Calculations on a dilute Cr solute in Hf3AlC (Cmcm) with DFT-r2SCAN yield an enthalpy of dissolution per Cr atom of 0.78 eV, a solution energy of Cr referenced to its chemical potential at saturation of 0.78 eV and a volume change per Cr solute atom of 0.1 Å³. With the study of a defect in DD-RSH-CAM (with r²SCAN's lattice and size correction), we obtain for Cu on Si's site in 4H-SiC (P63mc) a donor level below the CBM (DD-RSH-CAM) of 3.30 eV, a defect acceptor level above the VBM (DD-RSH-CAM) of 1.30 eV and a depth of the deepest CTL from the closest band edge (DD-RSH-CAM functional) of 1.60 eV.